DFT results

1. Hg₃Cd₃Se₂TeS₃ (Cm): r2SCAN+rVV10 energy of mixing from Cd3Hg3Se2Te4 and Cd3Hg3Se2S4 in the Cm structure 17.37 meV/atom
2. Hg₃Cd₃Se₂Te₃S (Cm): r2SCAN+rVV10 energy of mixing from Cd3Hg3Se2Te4 and Cd3Hg3Se2S4 in the Cm structure 10.31 meV/atom